We ran r2SCAN+rVV10 on C20H14F4O4 in P-1 and found that its formation enthalpy is -0.37 eV/atom.

We ran r2SCAN on Ba₂CuGe₃Pt₄ in #115 and found that its imaginary part of the interband dielectric function at 3 eV is 9.6 and its imaginary part of the interband dielectric function at 5 eV is 6.2.

We ran r2SCAN on Cu₂NiPt₂ in #12 and found that its plasma frequency is 4.53 eV, its rms band velocity at the Fermi level is 4.17 ×10⁵ m/s, its ρλ is 12.2 ×10⁻¹⁶ Ω m², its smallest principal plasma frequency is 4.32 eV, its maximum plasma energy ħω_p is 4.71 eV and its figure of merit ρλ along the optimal transport axis is 11.1 ×10⁻¹⁶ Ω m².

When Al₁₃Cr₄Si₄ in #216 is calculated with r2SCAN, the elastic constant C11 is 245 GPa, the elastic constant C12 is 59.1 GPa and the elastic constant C44 is 73.2 GPa.

We ran r2SCAN on CuN₂Ti₄ in #63 and found that its CIELAB lightness is 77, its CIELAB a* (+ red, − green) is 1, its colour coordinate b* is 5 and its C* is 5.

We ran r2SCAN on Au₃Ba₂In₆ in #189 and found that its plasma frequency is 3.45 eV, its rms band velocity at the Fermi level is 5.26 ×10⁵ m/s, its ρλ is 24.2 ×10⁻¹⁶ Ω m², its smallest principal plasma frequency is 3.00 eV, its maximum plasma energy ħω_p is 4.22 eV and its figure of merit ρλ along the optimal transport axis is 14.9 ×10⁻¹⁶ Ω m².

When At₂BrTi in #38 is calculated with r2SCAN+rVV10, the average electron effective mass is 3.50 mₑ.

When Li3MnTi2S6 in C2/m is calculated with r2SCAN, the formation enthalpy is -1.50 eV/atom.

We ran r2SCAN on Sr2RhInN in P4/mmm and found that its R(450 nm) is 50 %, its R(550 nm) is 61 %, its R(633 nm) is 64 % and its R(650 nm) is 66 %.

When Br₆InTl₂V in #2 is calculated with r2SCAN+U+rVV10, the calculated direct gap E_g^dir is 0.66 eV and the calculated electronic band gap E_g with SOC included is 0.64 eV.

When CNi₂V₄ in #227 is calculated with r2SCAN, the Bader volume averaged over V sites is 10.2 Å3, the Bader volume averaged over Ni sites is 14.2 Å3 and the Bader volume averaged over C sites is 11.1 Å3.

We ran r2SCAN on Rh₄Zn₃Zr in #166 and found that its plasma frequency is 4.58 eV, its rms band velocity at the Fermi level is 5.18 ×10⁵ m/s, its ρλ is 12.6 ×10⁻¹⁶ Ω m², its smallest principal plasma frequency is 4.20 eV, its maximum plasma energy ħω_p is 4.76 eV and its figure of merit ρλ along the optimal transport axis is 11.9 ×10⁻¹⁶ Ω m².